First-principles data

MoW2VSi8 (P2/m, No. 10); LDA; N(E) within ~0.4 eV of E_F: 0.253 states/eV per atom
CaBiI (Fmmm), at 2 GPa; PBE; maximum first-shell bond length around bismuth: 3.110 Å; volumetric change: -6.513 %
NaAsSeTe (P3m1, No. 156); PBEsol; ΔE_f: -0.19 eV atom⁻¹
Pb2ZrHfO6 (P4/mmm); MACE-MPA-0 (machine-learned potential); bulk elastic modulus: 166 GPa
ReWO6 (Pmma, No. 51); r2SCAN+rVV10 (remark: doubtful); N(E) within ~0.4 eV of E_F: 0.190 states/eV per atom
LiBiO3 (R-3); r2SCAN; density: 7.050 g cm⁻³; mean distance to the closest neighbouring atom: 2.089 Å; lattice constant a: 5.457 Å; cell length c: 14.46 Å; average distance from the Bi site to its 6 nearest neighbors: 2.119 Å
SiGe7 (P3m1, No. 156); PBE; V/N: 23.4 Å^3/atom
HgPbSe2, two-dimensional (2D) nanosheet, +0.75% equibiaxial in-plane strain; LDA; electron affinity χ: 5.50 eV